DFT results

| Crystal | Functional | Remark | Log10 of an upper bound on the rate constant in s⁻¹ (300 °C, in 100 Pa of N2) |
|---|---|---|---|
| gas-phase reaction CHCCHCCO → CHCCCCO + H | a collision-limit estimate on PBE0-D3(BJ) with Lindemann falloff | not checked against measurements | -12.6 |